First-principles data

gas-phase dissociation BBr3(PMe3) → BBr3 + PMe3
functional: CCSD(T)//ωB97X-D3(BJ)
remark: not checked against measurements
bond dissociation energy D_0: 1.55 eV

α-quartz SiO2 [P3221], Ga on Si's site next to Sn on Si's site, in its lowest form at each charge
functional: hybrid DFT (HSE06)
remark: the pair may not be bound; not checked against measurements
(0/-1) thermodynamic transition level above the valence band edge: 1.55 eV
pressure dependence of the (0/-1) level above E$_{V}$, d(E$_{T}$ − E$_{V}$)/dP: 23 meV/GPa
pressure derivative of the (0/-1) level depth below the conduction-band minimum: 82 meV/GPa

β-N$_{4}$Si$_{3}$ [P6$_{3}$/m], complex of C at the Si position and Ge at the Si position (C$_{Si}$–Ge$_{Si}$), charge +1, spin 1/2, about C1 symmetry, nucleus: N with 3 Si at 1.74 to 1.75 Å, 2.79 Å from the atom with the most spin
functional: hybrid DFT (HSE06)
p contribution to the site's PAW-sphere spin magnetisation: 0.045 electrons

WO2 adsorbed on Si-terminated tetragonal WSi2(112) precovered with 12.1 O per nm², 1.24 nm² cell
functional: r2SCAN+rVV10//rev-vdW-DF2
remark: the same calculation in rev-vdW-DF2 missed its lab check on clean surfaces; the surface itself rearranges; the layer rearranges into a higher form than its reference, and a lower one may exist; an adsorbed state may be short-lived; may include a further rebuilding of the surface
adsorption energy E$_{ads}$ (negative = bound): -5.73 eV

HCOOH* decomposition to CHOH* + O* over Ru(10$\bar{1}$5) in the presence of coadsorbed ethylcyclopentadienyl (EtCp) at 1.8 nm⁻², 1.69 nm² cell
functional: rev-vdW-DF2
remark: this method missed its lab check on clean surfaces' barriers; any barrier to entering the layer is left out
E$_{TS}$ relative to the gas-phase reactant: -0.48 eV

oxidation of the Si-Si linkage in Si(SiH$_{3}$)(OH)$_{2}$-SiH$_{3}$ (a molecular model of silicon) in aqueous media with H$_{2}$O$_{2}$ as the oxidant, no further explicit waters, etchant at 1 mol/L, one-step oxidation
functional: ωB97M-V/SMD//B3LYP-D4
remark: this method missed its lab check; probably too high, as this functional overestimates saddles with a long O-O bond
electronic energy of the transition state relative to the separated reactants (2 Si-O bonds form, Si-Si breaks, O-O breaks and H transfer): 91.8 kJ/mol

wurtzite GaN [P63mc], Li on Ga's site next to Zn on Ga's site, net spin 2 μB at charge -1 and 1 μB at charge -2
functional: HISS
remark: the pair isn't bound at some charges
generalized coordinate change ΔQ, charge states -1/-2: 1.94 amu^½ Å
largest atomic displacement between the -1 and -2 charge states: 0.21 Å

baddeleyite (O$_{2}$Zr), Be at the Zr position (Be$_{Zr}$), charge 0, atom: Be with 3 O at 1.54 to 1.61 Å and 1 Zr at 2.79 Å, part of the defect
functional: r2SCAN ΔSCF
remark: such values missed their lab check, which had only other elements; metastable, as the same atoms form a lower defect; functionals differ on Be's initial-state shifts
initial-state contribution to the Be 1s core-level shift relative to substitutional Be on the Zr site in charge state -2: 0.75 eV
final-state contribution to the Be 1s core-level shift relative to Be on the Zr site in charge state -2: 0.02 eV

wet-etch step in which aqueous HF$_{2}$⁻ breaks the Si-O bond of the SiGe cluster model SiH(GeH$_{3}$)$_{2}$-OH, 3 further explicit waters, etchant at 1 mol/L, associative path
functional: B3LYP-D4/C-PCM
remark: this method missed its lab check
ΔG at 25 °C from the lower to the upper of the two points defining the ωB97M-V barrier: 65.8 kJ mol⁻¹

HfC (hafnium carbide) [Fm$\bar{3}$m], diffusion of interstitial Cd
functional: PBEsol on r2SCAN geometries
remark: not checked against measurements
E$_{m}$ (3D): 3.25 eV
highest saddle-point energy along the Cd diffusion path relative to bulk Cd: 12.16 eV
energy of the true interstitial relative to the lowest-energy configuration, in which it occupies a host site: 1.97 eV
diffusion barrier between interstitial sites, excluding paths that rest on a host atom's site: 1.29 eV

amorphous indium-gallium oxide (1:1 In:Ga), O atom (bonded to 2 In and 1 Ga; 2.74 Å from the defect) at an O vacancy with one H 4.3 Å away (charge -1; as H on metal; the missing O was bonded to 1 In and 2 Ga; the metals nearest to the vacant site are Ga at 1.6 Å, Ga at 1.7 Å, In at 1.8 Å, Ga at 2.7 Å and Ga at 4.2 Å)
functional: LAK on r2SCAN geometries
remark: such values missed their lab check; a learned potential made the glass; metals trap two of the electrons, and in HSE06 such forms are almost never as stable as charge +1
electric quadrupole coupling constant C_Q of the O-17 nucleus: 3.99 MHz

the fourth intermediate in the aqueous cleavage of the Si-N bond of Si(NH2)F2-NHSiH3 (a cluster model of silicon nitride) by water (helped by NH3), 3 further explicit waters, etchant at 1 mol/L, associative path; at this point: adduct
functional: B3LYP-D4/C-PCM
length of the Si–N bond to the leaving group: 1.837 Å

a-La$_{2}$O$_{3}$/a-SiO$_{2}$ interface with a nearby oxygen vacancy, 4.9 Å into the amorphous La2O3 from interface 2, at a site bonded to 4 La
functional: TASK
remark: one site in one model; the glass itself may hold the carrier; the same calculation in HSE06 missed its lab check
thermodynamic transition level ε(+1/0) relative to the valence band maximum of amorphous La$_{2}$O$_{3}$: 4.11 eV

bare NiAl(110), ordered monolayer of the phosphonic acid C2H7O3P (R-PO(OH)2 → RPO3H* + ½ H2, R = ethyl), 3.46 molecules per nm², 2 per cell
functional: rev-vdW-DF2
remark: this kind of calculation missed its lab check
monolayer thickness d between the uppermost atoms of the uncoated substrate and of the molecules, neglecting H: 4.9 Å

dangling bond on twofold Hf-coordinated O with H added near the interface between amorphous HfO$_{2}$ and a MoS$_{2}$ monolayer, 1.2 Å into the amorphous HfO2 from interface 2
functional: HISS
remark: one site in one model; a lower structure may be missing; not checked against measurements
passivation ΔE referenced to molecular H$_{2}$, midgap Fermi level of single-layer MoS$_{2}$, negative if exothermic: -2.17 eV

rutile (O$_{2}$Ti), complex of F at the O position and F at the O position (F$_{O}$–F$_{O}$), charge 0, spin 1, about C2 symmetry, nucleus: O with 3 Ti at 1.87 to 2.02 Å, 2.02 Å from the atom with the most spin, mean of 2 alike
functional: PBEsol on HSE06 geometries
remark: the sign means little, as η is near 1
¹⁷O NQCC: 0.92 MHz

reaction Cu(C2H5)* + H* → Cu* + C2H6* on Al/Cu-terminated θ-CuAl2(101)
functional: r2SCAN+rVV10//rev-vdW-DF2
remark: this method puts whole depositions too far uphill
reaction energy for separately adsorbed reactants and products: -0.17 eV

bare (110) face of RuAl, C atom (bonded to H, 2 C and Ru; one of 4 alike) of intact adsorbed (benzene)(1,3-cyclohexadiene)ruthenium, coverage 1.00 per nm²
functional: PBEsol ΔSCF on r2SCAN+rVV10 geometries
remark: not checked against measurements; partly dissociated, with a bond stretched by over 18%; at best metastable, as a reacted form is lower
core-level C 1s binding-energy shift (relative to C bonded to H, 2 C and Ru in gaseous Ru(C6H6)(chd), a weighted mean over 8 such atoms, after adding the adsorbate-free surface's work function): -1.01 eV

Os-Al compound OsAl [Pm$\bar{3}$m], vacancy-assisted vanadium migration, on Al's site, paired with a vacancy of Al
functional: PBEsol on r2SCAN geometries
remark: not checked against measurements; a lower, disordered structure isn't counted; activation energies built on it missed their lab check
E$_{m}$ (3D): 4.63 eV
highest transition-state energy among the impurity hops, referenced to the ground-state impurity–vacancy complex: 4.63 eV

initially clean α-Al$_{2}$O$_{3}$(0001) surface with 2.9 O atoms per nm² each replaced by 2 Br, 1.37 nm² cell
functional: r2SCAN+rVV10
remark: a rebuilt layer, which a real surface needn't reach
E$_{VBM}$ − E$_{vac}$ for the upper half of the slab: -6.96 eV
LUMO level of the upper half of the slab relative to vacuum: -2.77 eV

clean W(110) surface, C atom (bonded to 3 H and C; C-C 1.53 Å; one of 2 alike) of intact adsorbed AlEt3, coverage 0.88 per nm²
functional: r2SCAN on r2SCAN+rVV10 geometries
remark: at best metastable, as a reacted form is lower
Bader effective charge of carbon in the ground state: 0.03 e
final-state partial charge on C from Bader analysis, including the charge of the core hole: -1.09 e
increase in the adsorbate's Bader electron population with the core hole (an overestimate of the charge transfer): 0.49
max–min spread in initial-state C 1s chemical shifts among like atoms: 0.12 eV

hexagonal La$_{2}$O$_{3}$, complex of Zr at the La position and the O self-interstitial (Zr$_{La}$–O$_{i}$), charge +2, spin 1/2, about C1 symmetry, nucleus: O with 1 O at 1.33 Å and 4 La at 2.60 to 2.82 Å, 1.33 Å from the atom with the most spin
functional: hybrid DFT (HSE06)
smallest-magnitude principal value of the ¹⁷O hyperfine tensor: 28.0 MHz
oxygen-17 hyperfine interaction tensor eigenvalue with the middle absolute value: 31.8 MHz
principal component of A(¹⁷O) with the largest absolute value: -155 MHz
core contribution to the ¹⁷O Fermi contact term: 49.8 MHz

gaseous VBr, name: vanadium monobromide
functional: binary-encounter-Bethe (BEB) theory on Hartree-Fock orbitals with an ωB97M-V threshold
remark: not checked against measurements; its ionization threshold is unsure
total EI cross section (8 eV): 0.194 Å²
total EI cross section (10 eV): 0.927 Å²
total EI cross section (12 eV): 2.10 Å²
total EI cross section (15 eV): 4.05 Å²
total EI cross section (20 eV): 6.35 Å²
total EI cross section (30 eV): 8.68 Å²

unsupported (101) nanosheet comprising 8 cationic layers of orthorhombic Pca21-HfO$_{2}$, polar axis c, with 3 HF taken up on each face per 36 Å² cell
functional: r2SCAN on r2SCAN+rVV10 geometries
remark: not checked against measurements; includes the effect of the field from its faces' net charge; it may have no barrier to the lower form; only metastable
slab energy in excess of the bulk crystal and free HF at 0 K, divided by the total area of both surfaces: -0.688 J m⁻²
energy with respect to the bulk monoclinic (P21/c) phase and isolated HF at 0 K: -133.7 meV per cation

reaction Ti(cyclo[CCHCHCHCH])(CH3)2(Cp)* → Ti(CH3)2(Cp)* + cyclo[CCHCHCHCH]* on Si/Ti-terminated C54-TiSi2(131) (axes a < b < c)
functional: harmonic transition-state theory on optB88-vdW//rev-vdW-DF2
remark: the same calculation in rev-vdW-DF2 missed its lab check on barriers
log10 of the reverse rate coefficient in s⁻¹ per surface site at 300 °C, for unit coverages of the reacting species: -10.9

Nb [Im-3m], Bi migration by the vacancy mechanism, on Nb's site, paired with a vacancy of Nb
functional: DFT (r2SCAN)
remark: this method missed its lab check on differences between solutes
E$_{a}$ for diffusion, equilibrium c$_{v}$: 3.21 eV
activation energy of diffusion at a fixed vacancy concentration: 0.42 eV

Si-O bond cleavage of Si(OH)$_{2}$F-OH by aqueous OH⁻, 3 further explicit waters, etchant at 1 mol/L, associative path
functional: LC-ωPBE-D3(BJ)/SMD//B3LYP-D4
remark: this method missed its lab check; the change with temperature is unreliable
log10(k$_{Eyring}$/s⁻¹) per bond at 80 °C with 1 mol/L etchant: 5.1

cubic rocksalt (B1) GaN with 4.17% iron substitution on the cation sublattice, stress-free, one quasi-random Ga46Fe2N48 cell
functional: HSE06 on r2SCAN+rVV10 geometries
remark: not checked against measurements
VBM relative to wurtzite, aligned at the anions: 0.25 eV
conduction band minimum relative to that of the wurtzite phase, anion-aligned: -1.12 eV

amorphous oxide with a metal composition of In:Ga:Zn = 1:2:1, O atom (bonded to 3 In and 1 Ga at 1.86 to 2.32 Å), defect-free, quenched sample 5
functional: DFT (r2SCAN)
remark: such values missed their lab check; a learned potential made the glass; the sign means little, as η is near 1
electric quadrupole coupling constant C_Q of the O-17 nucleus: -2.46 MHz
EFG tensor asymmetry: 0.90

otherwise H-terminated diamond(111), reaction PH2* → PH* + H* (decomposition of an adsorbed fragment; the group's H moves to a surface C atom that is two bonds from its site) at two neighbouring top atoms (C-PH2 and bare C), 0.88 nm² cell
functional: r2SCAN+rVV10
remark: not checked against measurements
ΔE: -0.77 eV

V_Al near the Al$_{0.5}$Ga$_{0.5}$N/GaN(0001) interface, with the Al$_{0.5}$Ga$_{0.5}$N pseudomorphic, 1.0 Å into the Al0.5Ga0.5N from interface 2, the N face, (000-1), of GaN against Al0.5Ga0.5N, at a site bonded to 4 N, Fermi level at the VBM of GaN, against fcc Al
functional: hybrid DFT (HSE06)
remark: one site in one model; a hybrid's energy for a metal is a doubtful reference; not checked against measurements
formation energy (q = 0): 9.71 eV
formation energy (q = -1): 11.01 eV
formation energy (q = -2): 12.74 eV
formation energy (q = -3): 14.83 eV

amorphous La2Hf2O7, reaction La-O + NH3 → La-NH2 + H-O of one molecule with one La-O bond, at one 2.41 Å bond picked for a low transition state and for a low product, with the attacked La bonded to 6 O, and the leaving O to 1 Hf and 2 La at angles of 86° and 117° to the bond
functional: r2SCAN on r2SCAN+rVV10 geometries
remark: not checked against measurements; a learned potential made the glass; other bonds change too; the search is unsure in glasses with a metal; the energy may include a settling of the glass
initial-state energy (molecule next to the bond) referenced to the free gas and the bare glass: 0.22 eV